Simulation summary

We ran PBE on Zn<sub>3</sub>MgSi<sub>4</sub>N<sub>8</sub> (P1) and found that its formation enthalpy is -0.88 eV atom⁻¹.